An O atom (bonded to 1 In and 3 Zn; 2.85 Å from the defect) at interstitial H (charge -1; as a hydroxyl; nearest metals Zn at 2.4 Å, Zn at 2.5 Å, Ga at 2.5 Å, Zn at 2.9 Å and Zn at 3.1 Å) in a-InGaZnO₄ model prepared by cooling at 270 K/ps was studied in HSE06 on r2SCAN geometries (remark: such values missed their lab check; a learned potential made the glass; metals trap two of the electrons, and in HSE06 such forms are almost never as stable as charge +1), where its nuclear quadrupole coupling constant C_Q of ¹⁷O equals -1.01 MHz.